First-principles data

Crystal, Space group, System, Theory, Remark, Integrated spin density summed over all La sites [electrons], Integrated spin density summed over all N sites [electrons], Integrated spin density summed over all O sites [electrons], Integrated spin density summed over all Si sites [electrons]
hexagonal La2O3, P-3m1, "N on O's site next to Si on La's site, charge +1, spin 1/2, on the O site with 6 La at a mean 2.73 Å, about Cs symmetry", PBEsol on HSE06 geometries, this charge is never the stable one, 0.06, 0.83, 0.11, 0.00